| Formula | Symmetry | Case | Theory | Remark | log10 of the vacancy-to-host-atom ratio at which half of the boron is trapped at 100 °C | log10 of the vacancy-to-host-atom ratio at which half of the boron is trapped at 400 °C | log10 of the vacancy-to-host-atom ratio at which half of the boron is trapped at 800 °C |
|---|---|---|---|---|---|---|---|
| cubic Rh | Fm-3m, No. 225 | bound vacancy–boron pair | RPBE on rescaled r²SCAN geometries | not checked against measurements | -7.0 | -4.4 | -3.3 |
| cubic OsAl | Pm-3m, No. 221 | V_Os–B complex | r²SCAN+rVV10 on rescaled r²SCAN geometries | not checked against measurements | -12.7 | -7.9 | -5.7 |
| cubic Ni3Si | Pm-3m, No. 221 | V_Ni–B complex | DFT-r2SCAN | not checked against measurements | -22.5 | -13.3 | -9.1 |
| cubic W | Im-3m, No. 229 | bound vacancy–boron pair | PBEsol on rescaled r²SCAN geometries | not checked against measurements | -41.1 | -23.3 | -15.1 |
| RhAl | Pm-3m | B trapped at a vacancy of Rh | RPBE on rescaled r²SCAN geometries | not checked against measurements | -17.4 | -10.1 | -6.8 |
| hexagonal TaN | P-6m2, No. 187 | V_Ta–B complex | RPBE on rescaled r²SCAN geometries | not checked against measurements | -47.4 | -26.5 | -16.8 |